Calculated properties

[HSE06 ΔSCF on r²SCAN+rVV10 geometries] α-cristobalite SiO2(101) with 4.9 single silanols per nm², C atom (in C6H17HfN2O; bonded to 3 H and N; 3.9 Å above the adsorbate-free surface's top heavy atom) of the adsorbed product of the step O-Hf(NEtMe)3* + H2O → O-Hf(NEtMe)2(OH)* + HNEtMe (earlier: Hf(NEtMe)4 binds at O-H and loses NEtMe as HNEtMe), coverage 0.61 per nm² (remark: not checked against measurements; the product may have lower forms): C 1s core-level shift (CLS) vs. C bonded to 3 H and N in gas-phase TEMAH, averaged over 4 such atoms = -0.17 eV